Task: estimate the rSCAN result for Cs2MnCl4Br2 [I4/mmm].
Answer: electron effective mass 1.05 m_e